Computed values

Fe3 Ni1 Y6 (R-3m) | r2SCAN | shear modulus: 24 GPa | Young's modulus: 61 GPa